r²SCAN predicts that a nitrogen dopant on an oxygen site adjacent to a silicon dopant on a hafnium site (N_{O}–Si_{Hf}) in m-HfO2 (charge -1, at a 4-fold site of O, C1 symmetry, local vibrational mode: the highest of 2, mainly a stretch of O-Si) has a modal KE fraction (O neighbour, 1.66 Å from defect Si) of 0.57, a mode kinetic energy fraction on the defect Si of 0.27 and a modal KE fraction (O neighbour, 1.68 Å from defect Si) of 0.02.

r2SCAN+rVV10 predicts that the reaction RuCpEt(CO)2 → C9H9O2Ru* + H* (by C-H scission; RuCpEt(CO)2 = dicarbonyl(cyclopentadienyl)(ethyl)ruthenium) at a full inhibitor layer of acetic acid (bound by AcOH → C2H3O2* + ½ H2; 7.6 per nm²), less one molecule per cell, on Ru (0001), bare (1.57 nm² cell) (remark: not checked against measurements; a product has no bond to the surface, and might desorb; other bonds change too) has a ΔE_rxn (separated reactants → adsorbed products) of 0.48 eV.

r2SCAN+rVV10 gives a free-standing (101) film of 8 cation layers cut from polar orthorhombic (Pca21) ZrO2 (polar axis c, with 1 H2O taken up on each face per 37 Å² cell) (remark: not checked against measurements; it may have no barrier to the lower form; only metastable) an ECN of cation layer 1 from the P+ surface of 5.4, an ECN of cation layer 2 from the P+ surface of 6.7, an ECN of cation layer 3 from the P+ surface of 6.7, an ECN of cation layer 4 from the P+ surface of 6.6, an ECN of cation layer 5 from the P+ surface of 6.4 and an ECN of cation layer 6 from the P+ surface of 6.6.

r2SCAN+rVV10 predicts that one Mn atom on free-standing monolayer graphene with a single C vacancy at 2% biaxial stretching (where it lands, in a periodic sheet of 71 atoms) has a Φ (atom side) of 4.06 eV.

HSE06 on r2SCAN geometries gives an In atom (bonded to 5 O; 3.96 Å from the defect) at an O vacancy holding two H (charge +2; as one H on metal and a hydroxyl; the missing O was bonded to 3 Ga; nearest metals Ga at 2.0 Å, Ga at 2.2 Å, Ga at 2.6 Å, Ga at 3.2 Å and Ga at 3.4 Å) in amorphous oxide of In and Ga in the atomic ratio 1:5 (remark: such values missed their lab check, which had only other elements; a learned potential made the glass) a ¹¹⁵In NMR quadrupolar coupling parameter C_Q of -185 MHz.

rev-vdW-DF2 predicts that MeSO3H adsorbed on bare Mo(110) (coverage 0.89 per nm², reacted: split into CH3SO (on Mo), O (on Mo) and OH (on Mo), 2 S-O bonds opened) (remark: the same calculation in r2SCAN+rVV10 missed its lab check; other products may be lower) has a reactive adsorption energy relative to the gas-phase molecule (negative = exothermic) of -6.34 eV.

r2SCAN+rVV10 predicts that the etch step (*O)2SiF2 + HCl(g) → (*O)SiClF2 + *OH (HCl breaking the Si-O back bond; once the site has reacted with 1 HF) on fluorine-covered α-cristobalite SiO2(101) at 4.9 F atoms/nm² (1.63 nm² cell) (remark: charges from the smooth valence density) has a net atomic charge of the reacting Si in the TS from Bader analysis of 3.23 e, a net atomic charge of the reacting O in the TS from Bader analysis of -1.54 e, a net atomic charge of the reacting Cl in the TS from Bader analysis of -0.62 e and a net atomic charge of the reacting H in the TS from Bader analysis of 0.58 e.

B3LYP-D4/C-PCM gives the first intermediate in the aqueous cleavage of the Sn-O bond of Sn(OH)3-OSi(OH)3 (a cluster model of a silicate of Sn) by HF with H3O⁺ (3 further explicit waters, etchant at 1 mol/L, its parts already together, a path on which the metal first binds the new group; at this point: with the bond whole and a new group other than water on the metal) a Sn–O(leaving group) distance of 1.993 Å, a Sn–F bond distance (new bond) of 2.018 Å and an angle between the newly bound group and the leaving group at the reaction center of 91 deg.

rev-vdW-DF2//PBE0-D3(BJ) predicts that the gas-phase reaction Cu(hfac)2 → Cu(CF3C(O)CHCO)(hfac) + CF3 (hfac: hexafluoroacetylacetonate) (remark: not checked against measurements) has a ΔrH(298 K) of 269.7 kJ mol⁻¹.

CCSD(T)//ωB97X-D3(BJ) predicts that the dissociative attachment process e + CF3COF → F⁻ + CF3CO in the gas phase (parent molecule: trifluoroacetyl fluoride) (remark: not checked against measurements) has a minimum energy thermochemically required for the reaction at 0 K of 1.71 eV.

transition-state theory on rev-vdW-DF2//r2SCAN+rVV10 gives the reaction [C4H7O]* + Mo(PhEt)2 → [C4H7O]Mo(PhEt)* + PhEt (Mo(PhEt)2 = bis(ethylbenzene)molybdenum) at a full inhibitor layer of butanal (bound by butanal → C4H7O* + ½ H2; 5.6 per nm²) on bare TiN(100) (1.78 nm² cell, gas at 10 Pa) (remark: not checked against measurements; a higher saddle may lie on the way; from a constrained structure, not a true saddle; with estimated vibrations) a log10 of the reactive sticking coefficient at 250 °C of -47.5.

RPBE predicts that a silver dopant on a copper site (Ag_{Cu}) in khatyrkite (CuAl2) (remark: not checked against measurements) has a lowest eigenvalue of the elastic dipole tensor (positive for lattice expansion) of 4.9 eV, a second-largest principal component of the elastic dipole tensor (positive if the defect expands the lattice) of 4.9 eV and a highest principal component of the elastic dipole tensor, P_max (positive for expansion of the host) of 6.5 eV.

r²SCAN predicts that the 10 O atoms (those within 4 Å of the defect) at interstitial H (charge -1; as H on metal; nearest metals Zn at 1.6 Å, Ga at 1.9 Å, Zn at 2.7 Å, Zn at 3.0 Å and Zn at 3.6 Å) in glassy InGaZnO4 (remark: not checked against measurements; a learned potential made the glass; usually not the lowest form at this charge; without the cell's charged background, about 0.2 eV higher per unit of positive charge) has a mean initial-state chemical shift in O 1s binding energy with respect to the same sites in the defect-free host of -0.17 eV.

r²SCAN gives Cu in Fm-3m (in shear on (111) along [-1-12], other stresses relaxed) a lowest phonon frequency at 7% shear strain (small-supercell wavevectors, translational modes excluded, negative if imaginary) of 2.81 THz and a lowest phonon frequency at 10.5% shear strain (small-supercell wavevectors, translational modes excluded, negative if imaginary) of 2.30 THz.

RPBE//r2SCAN+rVV10 gives the reaction Si-H* + SiH3(NiPr2) → Si-SiH3* + HNiPr2 (ligand exchange on a hydrogen-ended surface) on H-terminated Si0.5Ge0.5(100)-(2×1) with one H per dimer atom (1.22 nm² cell) (remark: not checked against measurements; one random arrangement of the alloy) a ΔE_ads before reaction (negative if bound) of 0.41 eV and an E(separated products) − E(separated reactants) of -0.13 eV.

ωB97M-V//ωB97X-D3(BJ) gives the gas-phase dissociation ZnH(SiMe3)⁺ → Zn(SiMe3)⁺ + H (remark: not checked against measurements) a D(0 K) of 1.10 eV.